Simulation summary

We ran optB88-vdW//rev-vdW-DF2 on the reaction Zr(CH3)2Cp2(g) + 2 SiH3CH3(g) → ZrSi2(s) + CpH(g) + 9/2 C2H4(g) + 2 H2(g) (remark: this method missed its lab check, putting depositions too far uphill) and found that its ΔE_el for the reaction is 3.07 eV, its Gibbs reaction energy at 200 °C, all gases at 1 bar each is 0.10 eV, its Gibbs reaction energy at 300 °C, all gases at 1 bar each is -0.50 eV and its Gibbs reaction energy at 400 °C, all gases at 1 bar each is -1.09 eV.
We ran hybrid DFT (HSE06) on manganese replacing gallium complexed with tin replacing gallium (MnGa–SnGa) in wurtzite GaN (No. 186) (spin magnetic moments of 3 and 4 μB in charge states +2 and +1, respectively) (remark: the pair isn't bound at some charges; such values missed their lab check) and found that its relaxation energy in charge state +2, from the equilibrium geometry of charge state +1 is 0.59 eV, its S (q = +2, from the q = +1 geometry) is 12, its effective phonon energy ħΩ in charge state +2, along the +2/+1 configuration coordinate is 44 meV, its relaxation energy in charge state +1, from the equilibrium geometry of charge state +2 is 0.71 eV, its S (q = +1, from the q = +2 geometry) is 14 and its effective phonon energy ħΩ in charge state +1, along the +2/+1 configuration coordinate is 47 meV.